{"compound": "near-interface oxygen vacancy in a-ZrO2/a-Al2O3", "system": "0.6 Å into the amorphous ZrO2 from interface 1, at a site bonded to 3 Zr", "method": "HISS", "remark": "one site in one model; shallow levels aren't counted; a lower structure may be missing", "stable charge state at the VBM of amorphous ZrO2 [e]": 2, "charge state of lowest formation energy at the conduction band minimum of amorphous ZrO2 [e]": 0.00}